Calculated properties

According to MACE-MPA-0+D3(BJ) (machine-learned potential), monoclinic AcInS₂ in P2₁/m (remark: doubtful: it relaxed to a cell whose proportions differ from the given one's by over 8%; without LO-TO splitting) has a top zone-centre optical mode of 235 cm-1.
At the r²SCAN level, D019 Ni₃In (uniaxially strained by -0.8% along [11̄00]) (remark: without LO-TO splitting) shows a top zone-centre optical mode of 266 cm-1.
According to HSE06+D3(BJ), Bi2Te3-type indium(III) telluride (+2.4% uniaxial deformation along [0001], cell otherwise fixed) (remark: without LO-TO splitting) has a top zone-centre optical mode of 160 cm-1.
According to r2SCAN+D3(BJ), trigonal ZrAs₂O₆F₂ in P3̄m1 (pressure: 8 GPa) (remark: without LO-TO splitting) has a top zone-centre optical mode of 1053 cm-1.
At the CHGNet 0.3.0 (machine-learned potential) level, antiperovskite Ca₃SnO in Pm3̄m (-4.5% uniaxial deformation along [111], cell otherwise fixed) (remark: without LO-TO splitting) shows a top zone-centre optical mode of 201 cm-1.
At the r²SCAN level, rhombohedral CaSrSTe in R3m (remark: without LO-TO splitting) shows a top zone-centre optical mode of 218 cm-1.
According to PBEsol, tetragonal Ni₂CuIn in I4̄m2 (remark: without LO-TO splitting) has a top zone-centre optical mode of 245 cm-1.
According to MACE-MPA-0 (machine-learned potential), orthorhombic W₃S₈O in Cmmm (pressure: 2 GPa) (remark: without LO-TO splitting) has a top zone-centre optical mode of 452 cm-1.
According to PBEsol, tetragonal Hf₃Si₂ in P4/mbm (-3% (110) biaxial strain) (remark: without LO-TO splitting) has a top zone-centre optical mode of 474 cm-1.
At the PET-OMat-S (machine-learned potential) level, tetragonal Al₃P₂N in I4̄m2 (remark: without LO-TO splitting) shows a top zone-centre optical mode of 525 cm-1.
At the PET-MAD-S 1.6 (machine-learned potential) level, monoclinic Sb₃AlN₃As in Pm (remark: without LO-TO splitting) shows a top zone-centre optical mode of 719 cm-1.
According to spline MEAM (force field), silicon-III (+1% (110) biaxial strain) (remark: without LO-TO splitting) has a top zone-centre optical mode of 571 cm-1. When unstrained Si (diamond, Fd-3m) is measured, the highest zone-centre phonon is 519.5 cm⁻¹ (Raman).